[LAK ΔSCF on r2SCAN geometries] InGaZnO4 in a low-density amorphous state at 5.53 g/cm³, metal with a share of the trapped electrons at interstitial H (charge -1; with two electrons trapped on metals) (remark: not checked against measurements; a learned potential made the glass; some sites may ionize in a larger cell; some sites aren't minima in HSE06; most sites include a lasting rearrangement of the glass; most sites are probably less stable than at charge +1): dispersion (1 s.d.) of indium 3d core-level shifts among the 38 such sites occupied by indium = 0.27 eV
[r2SCAN ΔSCF] amorphous mixed oxide of indium, gallium and zinc in the atomic proportions 1:1:2, metal atom (of those within 4 Å) whose 1s level changes most at an O vacancy (charge +2) (remark: not checked against measurements; a learned potential made the glass; most sites include a lasting rearrangement of the glass): dispersion (1 s.d.) of indium 3d core-level shifts among the 6 such sites occupied by indium = 0.39 eV